DFT results

* trigonal HfTe2(0001)/orthorhombic Ru4Si3(001) junction: r²SCAN+rVV10 work of separation W_sep 0.830 J m-2, minimum interfacial distance 2.72 Å, ΔΦ (HfTe2 relative to Ru4Si3) 0.235 eV
* Fm-3m TiN(100) on P63/mmc LaSeF(10-10): r²SCAN+rVV10 with HSE06 band edges (remark: this method failed a lab check: a barrier's change between two metals on one substrate) electron Schottky barrier 0.0859 eV, hole Schottky barrier 2.36 eV
* Pna21 BeSiN2(010) on F-43m BP(110): r²SCAN+rVV10 with HSE06 band edges VBO (BeSiN2 − BP) -2.56 eV, CBO (BeSiN2 − BP) 1.99 eV
* trigonal BaMg2Bi2(10-11)/orthorhombic ScAlN2(100) [wurtzite (11-20)] junction: r²SCAN+rVV10 work of separation W_sep 1.03 J m-2, minimum interfacial distance 2.05 Å, interface dipole potential step ΔV 0.693 eV